Crystal & Symmetry & Case & Method & Remark & Result \\
\hline
the gas-phase dissociative ionization e⁻ + Hf(OH)2 → Hf(OH)⁺ + OH + 2 e⁻ & - & - & B2GP-PLYP-D3(BJ)//ωB97X-D3(BJ) & not checked against measurements & thermochemical threshold energy at 0 K 12.12 eV \\
the gas-phase dissociative ionization e⁻ + RuMe(CO)2 → RuMe(CO)⁺ + CO + 2 e⁻ & - & - & ωB97M-V//ωB97X-D3(BJ) & not checked against measurements & thermochemical threshold energy at 0 K 8.94 eV \\
clean Ru(0001) & - & RuO4 adsorbed, 1.01 nm² cell & RPBE//r2SCAN+rVV10 & not checked against measurements; a lower, reacted state exists & molecular adsorption energy (negative if bound) -2.42 eV \\
Zr in place of Ti at the 180° domain wall on (110) in tetragonal PbTiO3 & - & with a and b clamped to SrTiO3, charge 0, defect at (0.5, 0.5, 0.5) of the non-polar parent's cell, one defect per 91 Å² of wall & PBEsol on r2SCAN+rVV10 geometries & not checked against measurements & barrier for the wall to step through the defect (easier direction) 0.117 eV; barrier for the wall to step through the defect (harder direction) 0.117 eV; highest overall climb for the wall to pass the defect (easier direction) 0.407 eV; highest overall climb for the wall to pass the defect (harder direction) 0.407 eV; barrier for the same area of wall without the defect 0.330 eV \\
MeCpH adsorbed on Ir(211) & - & MeCpH: 1-methylcyclopentadiene & detailed balance with unit sticking on r2SCAN+rVV10//rev-vdW-DF2 & the same calculation in rev-vdW-DF2 missed its lab check on binding energies & log10 of the desorption rate constant in s⁻¹ (200 °C) -21.5; log10 of the desorption rate constant in s⁻¹ (300 °C) -14.4; log10 of the desorption rate constant in s⁻¹ (400 °C) -9.5 \\
binding of the H$_2$PO$_2$⁻ anion to [Cu(H$_2$O)$_6$]²⁺ yielding [Cu(H$_2$PO$_2$)(H$_2$O)$_5$]⁺ + H$_2$O in water & - & ligand, in any protonation state: hypophosphite & ωB97M-V/SMD//B3LYP-D4 with 12 explicit outer waters & this method missed its lab check; the method's mean absolute error on like measurements is 1.8 log units & log10 of the binding constant at 25 °C 3.0; standard Gibbs energy of reaction at 25 °C -17.1 kJ/mol \\
Cl-terminated Si(110) & - & reaction H2(g) + Cl* → H* + HCl(g) (exchange with a surface group; the two bonds swap partners) at a surface Si atom, 1.25 nm² cell & ωB97M-V//r2SCAN+rVV10 & not checked against measurements; includes the strain of a crowded layer & adsorption energy before reaction (negative if bound) -0.05 eV; reaction energy (from the separated reactants to the separated products) 0.30 eV; reaction energy (from the separated reactants to the adsorbed products, before desorption) 0.08 eV; desorption energy of the gaseous product 0.22 eV \\
cubic indium oxide & - & Be atom occupying an In lattice site (Be$_{In}$), charge -1, on the In site with 6 O at 2.13 to 2.23 Å, atom: In with 6 O at 2.09 to 2.23 Å, 4.1 Å from the defect & HSE06 ΔSCF on r2SCAN geometries & such values missed their lab check, which had only other elements & core-level In 3d binding-energy shift (relative to the same site in the perfect crystal) -0.73 eV; core-level In 3d binding-energy shift (relative to the mean over In's sites in the perfect crystal) -0.78 eV \\
tetragonal GeSi$_3$ & P$\bar{4}$m2 & As atom occupying a Ge lattice site (As$_{Ge}$), an ordered alloy & r2SCAN with HSE06 band edges & a further charge may be stable; this method missed its lab check & highest stable charge 1 e; lowest stable charge 0.00 e \\
hexagonal gallium nitride & - & interstitial H paired with a Ga-site vacancy (H$_{i}$–V$_{Ga}$), charge +1, spin 3/2, about Cs symmetry, nucleus: Ga with 4 N at 1.93 to 1.94 Å, 1.94 Å from the atom with the most spin, mean of 2 alike, the higher in isotropic coupling's size of 2 such & DD-PBE0 on HSE06 geometries & a state with opposed spins is lower; the ground state is unsure & quadrupole coupling eQVzz/h of ⁶⁹Ga 11.2 MHz; net spin on the atom (in its Voronoi cell) -0.004 electrons \\
hydroxylated ($\bar{1}$11) surface of monoclinic ZrO$_2$, with 4.5 bridging OH groups per nm² & - & reaction EtOH → OEt* + H* (by O-H scission; EtOH = ethanol), 1.33 nm² cell & r2SCAN+rVV10 & - & H-O distance at the transition state (a bond that the reaction forms) 1.31 Å; O-Zr distance at the transition state (a bond that the reaction forms) 2.19 Å; O-H distance at the transition state (a bond that the reaction breaks) 1.12 Å; lower bound on the transition state's imaginary frequency 240 cm-1 \\
AlN(0001) with every outermost Al atom capped, 75% by NH$_2$ and 25% by NH$_3$ & - & dicarbonyl(methylcyclopentadienyl)(nitrosyl)molybdenum adsorbed, 1.00 nm² cell, gas at 10 Pa & transition-state theory on r2SCAN+rVV10 & not checked against measurements; the polar slab has an unscreened field & log10 of the equilibrium fractional coverage by the intact molecule, ignoring reactions (250 °C) -7.9 \\
hydroxylated α-Al$_2$O$_3$(0001) termination with 15.3 μ-OH/nm² & - & N atom (bonded to 2 C and Zr; accepting an H bond from O; one of 4 alike) of intact adsorbed Zr(NEtMe)4, coverage 0.73 per nm² & r2SCAN on r2SCAN+rVV10 geometries & - & Bader charge of N (ground state) -1.27 e; Bader charge of N (with the core hole, counting its charge) -1.21 e; adsorbate's gain of Bader electrons with the core hole (which overstates the charge transfer) 0.11; range of the initial-state N 1s shifts over the like atoms (highest less lowest) 0.53 eV \\
diffusion of the interstitial N in bulk L12 Al3Sc & - & - & r²SCAN & not checked against measurements & migration barrier 1.06 eV \\
CHOH/RuAl(100) (Al-terminated) & - & - & RPBE//rev-vdW-DF2 & the same calculation in rev-vdW-DF2 missed its lab check & formation energy (against CH4(g), H2O(g) and H2(g)) 2.54 eV \\
surface reaction CHCHCHCHCH(ads) + O(ads) → CHCHCHCHC(ads) + OH(ads) on Rh(111) & - & - & harmonic transition-state theory on rev-vdW-DF2 & this method missed its lab check on barriers & log10 of the forward rate constant in s⁻¹ (200 °C, per site at unit coverages) 0.9; log10 of the forward rate constant in s⁻¹ (300 °C, per site at unit coverages) 3.1; log10 of the forward rate constant in s⁻¹ (400 °C, per site at unit coverages) 4.6; log10 of the backward rate constant in s⁻¹ (300 °C, per site at unit coverages) 3.1 \\
clean Si(001)-(2×1) with one Ge substituted at the closest like top-layer site that is not bonded to the reaction site & - & reaction GeH4(g) → GeH3* + H* (dissociative adsorption) at the two atoms of one dimer (bare Si and bare Si), 2.36 nm² cell & r2SCAN+rVV10 & this method missed its lab check on barriers & activation barrier (from the adsorbed state) 0.42 eV; transition-state energy (relative to the separated reactants) -0.11 eV; reverse barrier 2.27 eV; overall barrier (largest rise from any state to a later one) 0.42 eV \\
amorphous In-Ga-Zn oxide (In:Ga:Zn = 1:4:1) & - & Ga atom (neighbours O at 1.79, 1.85, 1.87 and 2.00 Å; nearest metal Ga at 2.91 Å; 3.93 Å from the defect) at an O vacancy (charge +1; the missing O was bonded to 3 Ga; nearest metals Ga at 1.7 Å, Ga at 1.9 Å, Ga at 2.6 Å, Zn at 3.4 Å and Ga at 3.4 Å) & HSE06 on r2SCAN geometries & a learned potential made the glass; this form is never the stable one in HSE06 & net s spin on the atom (in its PAW sphere) -0.001 electrons; net p spin on the atom (in its PAW sphere) -0.002 electrons; net d spin on the atom (in its PAW sphere) 0.002 electrons \\
monoclinic HZO & Pc & N atom occupying an O lattice site paired with an Al atom occupying a Hf lattice site (N$_{O}$–Al$_{Hf}$), an ordered alloy, in its lowest form at each charge & HSE & the pair may not be bound; the supercell may bias an open shell's anisotropy; its two charges lie on unlike sites or axes; it may have changed its form; not checked against measurements & transition level above the valence band top at +2% biaxial strain in the (001) plane (+1/-2) 2.477 eV \\
reactant complex of the gas-phase oxidative addition Rh(C2H4)(acac) + CH3CH2I → Rh(C2H4)(C2H5)(acac)I & - & singlet; acac: acetylacetonate & PW6B95-D3(BJ)//ωB97X-D3(BJ) & not checked against measurements & enthalpy at 298 K relative to the separated reactants -102.5 kJ/mol \\
P21/c Hf$_{0.5}$Zr$_{0.5}$O$_2$ co-doped with 3.12% Gd on the cation sublattice and 1.56% F on the anion sublattice & - & stress-free, one quasi-random Zr16Hf15GdO63F cell & HSE & not checked against measurements; 4f levels left out & calculated band gap (counting any defect levels) 5.5 eV \\
amorphous In-Ga-Zn oxide (In:Ga:Zn = 4:2:3) & - & O atom (bonded to 2 In and 1 Ga at 1.83 to 2.18 Å), defect-free, quenched sample 5 & HSE06 on r2SCAN geometries & such values missed their lab check; a learned potential made the glass & quadrupole coupling C_Q of ¹⁷O 4.49 MHz \\
amorphous Si$_2$N$_2$O substrate exposing 1.7 NH$_2$, 3.4 OH and 3.4 NH sites per square nanometer & - & (dimethylamino)trimethylsilane adsorbed, 1.18 nm² cell & optB88-vdW//r2SCAN+rVV10 & not checked against measurements; one patch of a glass that a learned potential made; the slab has a lower form & molecular adsorption energy (negative if bound) -0.94 eV \\
wurtzite AlN with Ca on 33.3% of the cation sites and Ta on 16.7% of the cation sites & - & stress-free, one quasi-random Al24Ca16Ta8N48 cell & HSE & the same calculation in r2SCAN+rVV10 missed its lab check & optical permittivity perpendicular to c 4.96; optical permittivity along c 5.16 \\
reduced-density amorphous InGaZnO$_4$ (ρ = 4.75 g cm⁻³) & - & In atom (bonded to 4 O at 2.06 to 2.12 Å), defect-free, quenched sample 8 & r²SCAN & such values missed their lab check, which had only other elements; a learned potential made the glass & quadrupole coupling C_Q of ¹¹⁵In -206 MHz; field-gradient asymmetry η 0.34 \\
amorphous In-Ga-Zn oxide (In:Ga:Zn = 2:1:2) & - & In atom (bonded to 6 O; 3.92 Å from the defect) at interstitial H (charge -1; as H on metal; nearest metals In at 1.9 Å, In at 2.0 Å, Zn at 3.1 Å, Zn at 3.2 Å and In at 3.3 Å) & r²SCAN & such values missed their lab check, which had only other elements; a learned potential made the glass; the structure isn't a minimum in HSE06; usually not the lowest form at this charge; the sign means little, as η is near 1 & quadrupole coupling C_Q of ¹¹⁵In -152 MHz; field-gradient asymmetry η 0.94 \\
reaction AlH(CH3CH(CH3)O)* → AlH* + CH3CH(CH3)O* on Al-terminated γ-TiAl(110) & - & - & harmonic transition-state theory on RPBE//rev-vdW-DF2 & - & log10 of the forward rate constant in s⁻¹ (200 °C) 5.3; log10 of the forward rate constant in s⁻¹ (300 °C) 6.6; log10 of the forward rate constant in s⁻¹ (400 °C) 7.4; log10 of the backward rate constant in s⁻¹ (300 °C, per site at unit coverages) 8.6 \\
heavily bismuth-doped 3C-SiC (F-43m, doping concentration 1.5×10²¹ cm⁻³, 3.12% C-site substitution) & - & periodic array of neutral dopants, at the undoped r2SCAN lattice, no spin-orbit coupling & HSE06 on r2SCAN geometries & this method missed its lab check; the mass is rough, as the band is strongly mixed & optical effective mass of the electrons 0.342 m_e; unscreened plasma energy 2.47 eV \\
interstitial N at the coincidence interface of Al$_3$Sc(111) with O-terminated α-quartz SiO$_2$(0001) & - & one solute atom per 0.87 nm², matched at 3:4 surface cells, rotated by 30°, SiO2 strained by 1.7% and 1.7% & RPBE & not checked against measurements; an idealized interface, with no sites tried inside the SiO2; the partner has distorted; a lower structure may exist & segregation energy from an interstitial site in bulk Al3Sc (negative if bound) (most stable site) -1.70 eV \\
bare Cu(111) & - & surface Cu atom (bonded to 9 Cu, and to F of the adsorbate; level with the adsorbate-free surface's top heavy atom; one of 6 alike) beside reacted NF3 (split into FN (on Cu) and 2 × F (on Cu)), coverage 1.14 per nm² & r2SCAN on r2SCAN+rVV10 geometries & other products may be lower & Bader charge of Cu (ground state) 0.21 e; Bader charge of Cu (with the core hole, counting its charge) 0.70 e; range of the initial-state Cu 2p3/2 shifts over the like atoms (highest less lowest) 0.12 eV \\
amorphous multicomponent oxide with In, Ga and Zn cations in a mole ratio of 1:2:1 & - & H atom (neighbours Zn at 1.74 Å (which has 3 O), In at 1.94 Å (5 O); nearest O at 2.57 and 2.69 Å) at an O vacancy holding one H (charge +1; as H on metal; the missing O was bonded to 1 In, 2 Ga and 1 Zn; nearest metals Zn at 1.9 Å, In at 2.0 Å, Ga at 2.4 Å, Ga at 2.9 Å and Ga at 3.2 Å) & HSE06 on r2SCAN geometries & such values missed their lab check, which had only other elements; a learned potential made the glass; includes a lasting rearrangement of the glass & quadrupole coupling C_Q of ²H 0.046 MHz; field-gradient asymmetry η 0.53 \\
amorphous multicomponent oxide with In, Ga and Zn cations in a mole ratio of 3:1:2 & - & Zn atom (neighbours O at 1.87, 1.97 and 1.99 Å; H at 1.91 Å; nearest metal In at 3.02 Å; 1.91 Å from the defect) at an O vacancy holding one H (charge +1; as H on metal; the missing O was bonded to 3 In and 1 Zn; nearest metals Zn at 2.0 Å, In at 2.2 Å, In at 2.5 Å, In at 2.5 Å and In at 3.6 Å) & LAK on r2SCAN geometries & such values missed their lab check; a learned potential made the glass; the sign means little, as η is near 1 & quadrupole coupling C_Q of ⁶⁷Zn 34.9 MHz; field-gradient asymmetry η 0.93 \\